DD-PBE0 run on InAlCl6 (space group C2, #5), uniaxial [100] strain of +1.5% finished: theoretical band gap = 6.57 eV
HSE06@PBE run on CdSnO2 (space group Pmn21, #31), uniaxial [010] strain of -0.75% finished: theoretical band gap = 1.43 eV
vdW-DF-cx run on TaCo5Zn4 (space group P4/mmm, #123), cell parameters taken from TaPd5Zn4 finished: theoretical band gap = 0.00 eV
DFT-HSE06 run on PtSe2O8 (space group C2/m), on the lattice of PtS2O8 finished: theoretical band gap = 3.60 eV
DFT-HSE06 run on WRuNiSi3 (space group R3m, #160) finished: theoretical band gap = 0.43 eV
GW (G₀W₀@HSE06) run on TlCuBrI (space group P3m1) finished: theoretical band gap = 1.98 eV
DFT-HSE06 run on BaCdAsF (space group P4/nmm, #129), [001] axis strained by +1.5%, remaining dimensions unchanged finished: theoretical band gap = 1.73 eV
PBEsol+D3 run on CdIn4P4S (space group R3m, #160), under biaxial strain of +1% in the (0001) plane finished: theoretical band gap = 0.52 eV